crystal	space group	case	functional	D(E) averaged from about 0.2 eV below to about 0.2 eV above E_F [states/eV per atom]
MgLaPt(100) slab	P4/nmm	d_slab = 4.2 Å	hybrid DFT (HSE06)	0.510
Ba3As	R-3m	(11-20) surface, 6.9 Å film	MS-PBEl	0.885